{"compound": "Cs₈Sb₂Se", "space_group": "Immm", "method": "r2SCAN+rVV10", "distance to the next valence band [eV]": 0.03}
{"compound": "NaLaTe₂O₈", "space_group": "I4̄", "method": "DFT (r2SCAN)", "distance to the next valence band [eV]": 0.00}
{"compound": "Ra₃CaF₈", "space_group": "I4/mmm", "method": "DFT (r2SCAN)", "distance to the next valence band [eV]": 0.00}
{"compound": "C₉H₁₄Br₂N₄", "space_group": "P2₁/m", "method": "r2SCAN+rVV10", "distance to the next valence band [eV]": 0.00}